As measured, Al2Au (Fm-3m) has a formation enthalpy of -30.2 kcal/mol (298 K). We ran DFT (LDA) on purple plague (Al2Au) and found that its formation enthalpy is -0.50 eV/atom.
We ran r²SCAN+rVV10 on AlBN2 [Pc] (ε_[001] = +1.5%, uniaxial) and found that its V/N is 9.0 Å3/atom.